DFT results

the reaction Ti(CH3CH(CH3)O)4* → Ti(CH3CH(CH3)O)3(CH3C(CH3)O)* + H* on Si-terminated C54-TiSi2(111) precovered with 7.7 Cl per nm², 1.82 nm² cell
functional: optB88-vdW//rev-vdW-DF2
remark: the same calculation in rev-vdW-DF2 missed its lab check on clean surfaces' barriers; the surface itself rearranges; the layer rearranges into a higher form than its reference, and a lower one may exist; may include a further rebuilding of the surface; it binds differently on the clean surface
transition-state destabilisation relative to the clean surface, both energies referenced to the gas (positive = less stable): 1.25 eV

conversion of adsorbed Mo((CH<sub>3</sub>)<sub>3</sub>CN)2(N(CH<sub>3</sub>)<sub>2</sub>)2 into Mo((CH<sub>3</sub>)<sub>3</sub>CN)2(CH<sub>3</sub>NCH<sub>2</sub>)(N(CH<sub>3</sub>)<sub>2</sub>) and an H atom, both adsorbed, on molybdenum (321) precovered by 7.8 O atoms per square nanometre, cell cross-section 1.67 nm^2
functional: optB88-vdW//rev-vdW-DF2
remark: the same calculation in rev-vdW-DF2 missed its lab check on clean surfaces' barriers; the layer rearranges into a higher form than its reference, and a lower one may exist; the clean surface's value is doubtful
transition-state destabilisation relative to the clean surface, both energies referenced to the gas (positive = less stable): 2.07 eV

reaction Rh(acac)(CO)2* → Rh(CH3C(O)CHC(CH2)O)(CO)2* + H* on Rh(211) precovered with 1.7 acac per nm², 1.78 nm² cell, acac: acetylacetonate
functional: rev-vdW-DF2
remark: this method missed its lab check on clean surfaces' barriers; it binds differently on the clean surface
transition-state destabilisation relative to the clean surface, both energies referenced to the gas (positive = less stable): 1.52 eV

dissociation of adsorbed N<sub>2</sub>H<sub>4</sub> into adsorbed NH<sub>2</sub>NH and H on Ir(211) at an EtCp precoverage of 1.6 nm⁻², cell cross-section 1.82 nm^2
functional: rev-vdW-DF2
remark: this method missed its lab check on clean surfaces' barriers; the clean surface's cell may differ in width
transition-state destabilisation relative to the clean surface, both energies referenced to the gas (positive = less stable): 0.35 eV